Calculated properties

At the r²SCAN level, t-hafnium oxide shows a density of 10.58 g/cm³, an energy above competing phases of 49 meV/atom and a cohesive energy of 7.80 eV/atom. Measurements on HfO2 (phase not stated) find a density of 10.108 g/cm³ (X-ray diffraction) and a cohesive energy of 7.815 eV per atom (heats of formation).
At the r2SCAN+U level, Li4Ni2Si3O10 in C2/c shows a density of 3.21 g/cm³ and an energy above competing phases of 44 meV/atom.
According to r2SCAN+D4, Tb$_4$P$_3$ in R$\bar{3}$m, No. 166 has a density of 6.87 g/cm³, an energy above competing phases of 25 meV/atom and a states at Fermi level of 0.26 per eV per atom.
According to r²SCAN, TlY3N in Pm-3m has a density of 7.26 g/cm³, an energy above competing phases of -74 meV/atom, a cohesive energy of 4.96 eV/atom and a states at Fermi level of 0.39 per eV per atom.
According to r2SCAN+rVV10, Zn$_3$SeS$_2$ in Cmc2$_1$, No. 36 has a density of 4.62 g/cm³, an energy above competing phases of 7 meV/atom and a cohesive energy of 3.24 eV/atom.
According to r²SCAN, W in Im-3m has a density of 19.22 g/cm³, an energy above competing phases of -3 meV/atom, a cohesive energy of 7.99 eV/atom and a states at Fermi level of 0.37 per eV per atom. As measured, it has a density of 19.35 g/cm³ (bcc, 298 K, uncertain) and a cohesive energy of 200 kcal/mol (0 K).
According to r²SCAN, ordered Mg$_{0.5}$Hg$_{0.5}$Se in I$\bar{4}$2d, No. 122 has a density of 5.73 g/cm³, an energy above competing phases of 17 meV/atom and a cohesive energy of 2.66 eV/atom.
According to r²SCAN, PtCu$_2$Zn in P4/mmm, No. 123 has a density of 12.50 g/cm³, an energy above competing phases of -17 meV/atom, a cohesive energy of 4.07 eV/atom and a states at Fermi level of 0.19 per eV per atom.
According to r²SCAN, Sr$_3$InCrO$_6$ in R$\bar{3}$c, No. 167 has a density of 5.77 g/cm³, an energy above competing phases of -37 meV/atom and a cohesive energy of 5.26 eV/atom.
At the r2SCAN+rVV10 level, Dy$_2$AuBi$_4$ in P$\bar{4}$m2, No. 115 shows a density of 11.49 g/cm³, an energy above competing phases of 57 meV/atom and a states at Fermi level of 0.42 per eV per atom.
At the r2SCAN+rVV10 level, SrMg in Pm$\bar{3}$m, No. 221 shows a density of 2.54 g/cm³, an energy above competing phases of 34 meV/atom, a cohesive energy of 1.93 eV/atom and a states at Fermi level of 0.88 per eV per atom.
According to r2SCANh, ZrTi(SO4)4 in P-3 (no spin) has a density of 3.06 g/cm³.
According to r2SCAN+U, CuV5O12 in C2/m has a density of 4.58 g/cm³ and an energy above competing phases of 39 meV/atom.
According to r²SCAN, ZrPt$_2$Si$_2$ in I4/mmm, No. 139 has a density of 11.13 g/cm³, an energy above competing phases of 138 meV/atom, a cohesive energy of 6.16 eV/atom and a states at Fermi level of 0.64 per eV per atom.
According to r²SCAN, Au$_8$In$_3$Sn in Cm, No. 8 has a density of 13.07 g/cm³, an energy above competing phases of 42 meV/atom, a cohesive energy of 3.28 eV/atom and a states at Fermi level of 0.34 per eV per atom.
According to optB86b-vdW, DyClF$_2$ in P2$_1$/m, No. 11 has a density of 6.27 g/cm³ and an energy above competing phases of -10 meV/atom.